Calculated properties

- bare TiN(100), reaction Et2S → C2H5S* + C2H5* (Et2S = diethyl sulfide), 1.16 nm² cell: RPBE//r²SCAN+rVV10 (remark: r2SCAN+rVV10 missed its lab check on barriers) activation barrier (from the adsorbed state) 1.14 eV, transition-state energy (relative to the separated reactants) 1.19 eV
- silicon (100) surface in the 2×1 reconstruction with one fluorine atom at each end of every dimer, etch step F2(g) → F (on a further Si) + F (on the site's neighbour Si and the site's own Si), with the surface's Si-Si (the named bond) parted (the first reaction of F2 near the Si-Si back bond of (*Ge)(*Si)(*SiF)SiF; Ge in place of one of the site's Si neighbours), simulation cell of 1.18 nm²: r²SCAN+rVV10 (remark: this method missed its lab check on barriers; another bond may react more easily; no saddle was found) activation barrier (from the start of the path) 0.00 eV
- β-Si3N4(0001) (F: 6.0 nm⁻², NH: 6.0 nm⁻²), etch step (*N)2(*NH)SiF + HF(g) + H2O(g) → (*N)2SiF2···*NH2 + H2O(g) (HF adding across the Si-N back bond (to *NH), with H2O as the proton's relay), simulation cell of 1.50 nm²: r²SCAN+rVV10 (remark: this method missed its lab check on barriers) activation barrier (from the adsorbed state) 1.28 eV, transition-state energy (relative to the separated reactants) 0.21 eV, reverse barrier (from the adsorbed products) 0.44 eV
- AlN(0001), with NH2 on three in four of the top Al atoms and NH3 on the rest, carrying the product of N-H* + MoOCl4 → N-MoOCl3* + HCl, reaction MoOCl3* + H2 → MoHOCl2* + HCl, 1.00 nm² cell: r²SCAN+rVV10 (remark: not checked against measurements; the polar slab has an unscreened field; the precursor's own reaction is doubtful; the reference surface relaxed to a lower form) activation barrier (from the adsorbed state) 0.93 eV, transition-state energy (relative to the separated reactants) 0.86 eV, reaction energy (from the separated reactants to the adsorbed products) 0.84 eV, reaction energy (from the separated reactants to the separated products) 1.39 eV, desorption energy of the gaseous product 0.56 eV